DFT results

Calculations on the (11-20) surface of Y4RuCu2Zn in R-3m (4.9 Å film) with r²SCAN yield an average nearest-neighbour interatomic distance of 2.719 Å, an extent of the slab's atomic coordinates along the surface normal of 2.757 Å and a minimum nearest-neighbour distance of 2.678 Å.
With GGA-PBEsol, we obtain for a (010) slab of RuCo2Ni2Al5 in Amm2, no. 38 (8.0 Å thick) an average nearest-neighbour interatomic distance of 2.441 Å, an extent of the slab's atomic coordinates along the surface normal of 6.293 Å and a minimum nearest-neighbour distance of 2.382 Å.
With r²SCAN, we obtain for a (010) slab of CaPtPdGa5 in Imm2, no. 44 (11.0 Å thick) an average nearest-neighbour interatomic distance of 2.582 Å, an extent of the slab's atomic coordinates along the surface normal of 10.12 Å and a minimum nearest-neighbour distance of 2.413 Å.
Calculations on the (010) surface of Sc3SiSe2 in C2/c (17.2 Å film) with r²SCAN yield an average nearest-neighbour interatomic distance of 2.676 Å, an extent of the slab's atomic coordinates along the surface normal of 15.70 Å and a minimum nearest-neighbour distance of 2.609 Å.
With r²SCAN, we obtain for a (001) slab of Cu6Zn5Ge in P2/m, no. 10 (19.1 Å thick) an average nearest-neighbour interatomic distance of 2.563 Å, an extent of the slab's atomic coordinates along the surface normal of 17.56 Å and a minimum nearest-neighbour distance of 2.539 Å.
With GGA-PBEsol, we obtain for a (110) slab of ordered LaAs0.5Sb0.5 (approximately 9 Å thick, {100} in cubic notation, with lutetium replacing the outermost lanthanum) an average nearest-neighbour interatomic distance of 2.951 Å, a separation of the outermost nuclei along the surface normal of 6.425 Å and a substituent–host nearest-neighbor distance in the film of 2.751 Å.
With r²SCAN, we obtain for the (100) surface of AgBiSTe in P4/nmm (11.7 Å film) an average nearest-neighbour interatomic distance of 2.677 Å, an extent of the slab's atomic coordinates along the surface normal of 10.42 Å and a minimum nearest-neighbour distance of 2.526 Å.
With r²SCAN, we obtain for a (100) slab of TiCoGe2 in P4/nmm, no. 129 (5.5 Å thick) an average nearest-neighbour interatomic distance of 2.443 Å, an extent of the slab's atomic coordinates along the surface normal of 4.022 Å and a minimum nearest-neighbour distance of 2.267 Å.
Calculations on a (001) film of La3Pt2Cu4 (about 8 Å thick ({10-11} on the underlying hexagonal axes), with Ni for the outermost Cu) with GGA-PBEsol yield an average nearest-neighbour interatomic distance of 2.606 Å, a separation of the outermost nuclei along the surface normal of 5.330 Å and a substituent–host nearest-neighbor distance in the film of 2.532 Å.
With r²SCAN, we obtain for a (001) slab of Ag7Cu2 in P-1, no. 2 (12.0 Å thick) an average nearest-neighbour interatomic distance of 2.647 Å, an extent of the slab's atomic coordinates along the surface normal of 10.72 Å and a minimum nearest-neighbour distance of 2.556 Å.
With r²SCAN, we obtain for the (100) surface of BaSrRu2O6 in I-42m (5.6 Å film) an average nearest-neighbour interatomic distance of 2.033 Å, an extent of the slab's atomic coordinates along the surface normal of 4.968 Å and a minimum nearest-neighbour distance of 1.834 Å.
With r²SCAN, we obtain for a (10-11) slab of BaTa2O6 in P-31m, no. 162 (10.7 Å thick) an average nearest-neighbour interatomic distance of 1.996 Å, an extent of the slab's atomic coordinates along the surface normal of 9.529 Å and a minimum nearest-neighbour distance of 1.806 Å.
With r²SCAN, we obtain for the (010) surface of Sr5Ca in Pmmn (18.7 Å film) an average nearest-neighbour interatomic distance of 4.109 Å, an extent of the slab's atomic coordinates along the surface normal of 16.61 Å and a minimum nearest-neighbour distance of 4.064 Å.
With r²SCAN, we obtain for a (100) slab of MgAg8In2 in C2/m, no. 12 (13.9 Å thick) an average nearest-neighbour interatomic distance of 2.863 Å, an extent of the slab's atomic coordinates along the surface normal of 13.63 Å and a minimum nearest-neighbour distance of 2.840 Å.
Calculations on a (10-11) slab of Au6Cu7 in R-3m, no. 166 (8.4 Å thick) with r²SCAN yield an average nearest-neighbour interatomic distance of 2.546 Å, an extent of the slab's atomic coordinates along the surface normal of 7.582 Å and a minimum nearest-neighbour distance of 2.449 Å.
With r²SCAN, we obtain for a (110) slab of ScZr3Cu4 in P4/mmm, no. 123 (6.8 Å thick) an average nearest-neighbour interatomic distance of 2.699 Å, an extent of the slab's atomic coordinates along the surface normal of 4.951 Å and a minimum nearest-neighbour distance of 2.645 Å.
Calculations on a nanosheet of GaSF in Pnnm, no. 58 (thickness of 2 layers) with HSE06+D3 yield an average nearest-neighbour interatomic distance of 1.938 Å, a separation of the outermost nuclei along the surface normal of 10.18 Å and an average layer-to-layer distance of 5.892 Å.
With GGA-PBEsol, we obtain for a (100) slab of HfZr2Cr2N5 in C2/m, no. 12 (10.4 Å thick) an average nearest-neighbour interatomic distance of 2.054 Å, an extent of the slab's atomic coordinates along the surface normal of 9.556 Å and a minimum nearest-neighbour distance of 1.899 Å.
Calculations on the (110) surface of BaCaAu2 in P4/mmm (5.3 Å film) with r²SCAN yield an average nearest-neighbour interatomic distance of 2.998 Å, an extent of the slab's atomic coordinates along the surface normal of 3.043 Å and a minimum nearest-neighbour distance of 2.887 Å.
Calculations on a (110) slab of Ni2AuCu in P4mm, no. 99 (7.7 Å thick) with GGA-PBEsol yield an average nearest-neighbour interatomic distance of 2.409 Å, an extent of the slab's atomic coordinates along the surface normal of 6.045 Å and a minimum nearest-neighbour distance of 2.283 Å.
Calculations on a (110) slab of Rh8Pd in I4/mmm, no. 139 (11.4 Å thick) with r²SCAN yield an average nearest-neighbour interatomic distance of 2.638 Å, an extent of the slab's atomic coordinates along the surface normal of 9.396 Å and a minimum nearest-neighbour distance of 2.617 Å.
With GGA-PBEsol, we obtain for the (101) surface of Ga6Sn in P4/nbm (4.7 Å film) an average nearest-neighbour interatomic distance of 2.655 Å, an extent of the slab's atomic coordinates along the surface normal of 3.118 Å and a minimum nearest-neighbour distance of 2.560 Å.
With r²SCAN, we obtain for a (110) slab of Au4Ag in C2/m, no. 12 (10.3 Å thick) an average nearest-neighbour interatomic distance of 2.802 Å, an extent of the slab's atomic coordinates along the surface normal of 9.341 Å and a minimum nearest-neighbour distance of 2.733 Å.
With r²SCAN, we obtain for a (110) slab of Hf5MnFe4 in P4/mmm, no. 123 (6.6 Å thick) an average nearest-neighbour interatomic distance of 2.677 Å, an extent of the slab's atomic coordinates along the surface normal of 4.618 Å and a minimum nearest-neighbour distance of 2.633 Å.
With HSE, we obtain for a (110) slab of CsClF in I4/mmm, no. 139 (12.0 Å thick) an average nearest-neighbour interatomic distance of 2.473 Å, an extent of the slab's atomic coordinates along the surface normal of 9.227 Å and a minimum nearest-neighbour distance of 2.048 Å.
Calculations on the (10-10) surface of Sc3PtGa5 in P-62m (17.2 Å film) with r²SCAN yield an average nearest-neighbour interatomic distance of 2.635 Å, an extent of the slab's atomic coordinates along the surface normal of 16.04 Å and a minimum nearest-neighbour distance of 2.546 Å.
With r²SCAN, we obtain for a (101) slab of ZrRh5Al4 in P4/mmm, no. 123 (8.7 Å thick) an average nearest-neighbour interatomic distance of 2.507 Å, an extent of the slab's atomic coordinates along the surface normal of 8.020 Å and a minimum nearest-neighbour distance of 2.428 Å.
Calculations on the (001) surface of WPt8 in I4/mmm (5.8 Å film) with r²SCAN yield an average nearest-neighbour interatomic distance of 2.688 Å, an extent of the slab's atomic coordinates along the surface normal of 3.863 Å and a minimum nearest-neighbour distance of 2.645 Å.
With r²SCAN, we obtain for a (001) slab of Hf2ZnC in Cmcm, no. 63 (6.7 Å thick) an average nearest-neighbour interatomic distance of 2.330 Å, an extent of the slab's atomic coordinates along the surface normal of 4.649 Å and a minimum nearest-neighbour distance of 2.230 Å.
Calculations on a (110) film of Pd2InAl (about 9 Å thick, with Ga for the outermost Al) with GGA-PBEsol yield an average nearest-neighbour interatomic distance of 2.603 Å, a separation of the outermost nuclei along the surface normal of 6.827 Å and a substituent–host nearest-neighbor distance in the film of 2.621 Å.
Calculations on a (110) slab of NbPdSi in Pnma, no. 62 (9.7 Å thick) with r²SCAN yield an average nearest-neighbour interatomic distance of 2.470 Å, an extent of the slab's atomic coordinates along the surface normal of 8.938 Å and a minimum nearest-neighbour distance of 2.345 Å.
Calculations on a (10-10) film of Zr2CoGa3 (about 9 Å thick (on the ordered crystal's own axes), with Sn for the outermost Ga) with GGA-PBEsol yield an average nearest-neighbour interatomic distance of 2.644 Å, a separation of the outermost nuclei along the surface normal of 8.311 Å and a substituent–host nearest-neighbor distance in the film of 2.756 Å.